Calculated properties

compound	symmetry	system	method	remark	refractive index at 589 nm (for photon energies below the direct gap)	birefringence Δn at 589 nm for a photon energy below the direct gap
tribarium silicate	I4/mcm	gap: HSE06, wavelength: 589, thickness: 500	r²SCAN with independent particles and HSE06's gap, at 589 nm	-	1.87	0.009
mercury(I) tungstate	C2/c	gap: G0W0, wavelength: 589, thickness: 500	r²SCAN with independent particles and G0W0's gap, at 589 nm	-	2.38	0.467
Ge₂SeS₂	Cc	gap: HSE06, wavelength: 589, thickness: 500	r²SCAN+rVV10 with independent particles and HSE06's gap, at 589 nm	-	2.822	0.622
GaCrTeO₆	P4₂nm	gap: HSE06, wavelength: 589, thickness: 500	r²SCAN+U with independent particles and HSE06's gap, at 589 nm	-	2.07	0.127
CdTi₂O₅	Cmcm	gap: HSE06, wavelength: 589, thickness: 500	r²SCAN with independent particles and HSE06's gap, at 589 nm	-	1.95	0.167
BT2	Cmcm	gap: HSE06, wavelength: 589, thickness: 500	r²SCAN with independent particles and HSE06's gap, at 589 nm	-	2.311	0.169
cubic SrTiO3	Pm-3m	gap: HSE06, wavelength: 589, thickness: 500	r²SCAN with independent particles and HSE06's gap, at 589 nm	-	2.31	0.000
TbCrGeO5	Pbam	gap: own, wavelength: 589, thickness: 500	r²SCAN+U with independent particles and r²SCAN+U's gap, at 589 nm	4f levels left out	2.144	0.082
ordered LaI₁.₅Cl₁.₅	P6̄	gap: HSE06, wavelength: 589, thickness: 500	r²SCAN with independent particles and HSE06's gap, at 589 nm	-	2.18	0.027